Simulation summary

Q: What does r²SCAN give for the Mössbauer signal from 193Ir nuclei in Fe3RuIr4 in Pmma?
A: The mean isomer shift δ with respect to metallic iridium is 0.65 mm/s.

Task: estimate the r²SCAN result for Sr3Rh4Cu2 in C2/m.
Answer: average net Bader charge per Sr atom 1.32 e, average net Bader charge per Rh atom -0.85 e and average net Bader charge per Cu atom -0.26 e

Task: estimate the r²SCAN result for EuAlH5 in P212121.
Answer: NN Al–H separation 1.68 Å and NN Eu–H separation 2.41 Å

Q: What does r2SCAN+rVV10 give for Rb2PaU2Se6 in C2/m?
A: The absolute value of the spin moment μS at the Pa site (SOC included) is 1.01 Bohr magnetons, the absolute value of the spin moment μS at the U site (SOC included) is 2.45 Bohr magnetons and the total spin moment M_spin with spin–orbit coupling (SOC) is 6.71 μB per formula unit.

Q: What does r²SCAN give for CsNpWO6 in Imma?
A: The hole effective density of states (Nv) at 300 K is 3.5e+19 cm^-3, the energy offset ΔE to the next same-spin valence band is 0.21 eV and the absolute energy difference between the majority- and minority-spin VBMs is 1.72 eV.

Q: What does r2SCAN+rVV10 shifted to the HSE06 gap give for Tl2PbPaCl8 in Pmmm?
A: The long-wavelength refractive index is 1.90, the ε_inf is 3.61, the refractive index at 589 nm is 1.94, the long-wavelength Δn is 0.021, the birefringence Δn at 589 nm is 0.022 and the Abbe's number is 33.

Task: estimate the r²SCAN result for Y3Pd2AgIn3 in P-62m.
Answer: dip position in the reflection spectrum 420 nm and reflectance at the local minimum of the reflection spectrum 45 %

Q: What does r²SCAN give for CaLaCuS3 in Pnma?
A: The calcium electric field gradient (Vzz) is 1.14 ×10²¹ V/m², the asymmetry parameter of the electric field gradient at Ca is 0.65, the magnitude of the Ca quadrupole coupling constant is 1.13 MHz, the frequency of the uppermost Ca NQR line is 0.231 MHz, the lanthanum electric field gradient (Vzz) is -4.87 ×10²¹ V/m² and the asymmetry parameter of the electric field gradient at La is 0.69.

Task: estimate the r²SCAN result for ScMg2Au in P4mm.
Answer: (ρλ)_max (worst transport axis) 15.2 ×10⁻¹⁶ Ω m²

Q: What does r²SCAN give for ordered Ba1.5Ca0.5Ge in Ibam?
A: The electron density-of-states effective mass is 0.25 m_e, the effective DOS Nc (T = 300 K) is 3.2e+18 cm^-3, the splitting between the lowest and second-lowest conduction bands is 0.41 eV, the mh* is 0.47 m_e, the m*_DOS,h is 0.52 m_e and the hole effective density of states (Nv) at 300 K is 9.3e+18 cm^-3.

Q: What does r²SCAN give for Si64F in P-43m?
A: The mean atoms-in-molecules (AIM) basin volume for Si is 20.1 Å³ and the mean atoms-in-molecules (AIM) basin volume for F is 10.5 Å³.

Task: estimate the r2SCAN+rVV10 result for C16H14Br2N2O2 in P21/c.
Answer: electron density-of-states effective mass 3.8 m_e, effective DOS Nc (T = 300 K) 1.9e+20 cm^-3, splitting between the lowest and second-lowest conduction bands 0.00 eV, mh* 5.6 m_e, m*_DOS,h 4.5 m_e and hole effective density of states (Nv) at 300 K 2.4e+20 cm^-3